Computed values

LAK ΔSCF on r²SCAN geometries gives an O atom (of a hydroxyl; neighbours Ga at 1.91 Å (which has 4 O), In at 2.08 Å (5 O); H at 0.989 Å; 0.99 Å from the defect) at interstitial H (charge +1; as a hydroxyl; nearest metals Ga at 2.4 Å, Ga at 2.5 Å, In at 2.7 Å, Ga at 2.8 Å and In at 3.5 Å) in amorphous InGaZnO4 of low density (5.53 g/cm³) (remark: a learned potential made the glass; without the cell's charged background, about 0.2 eV higher per unit of positive charge) a core-electron binding energy shift ΔCEBE of O 1s from the O mean in the defect-free film of 1.78 eV.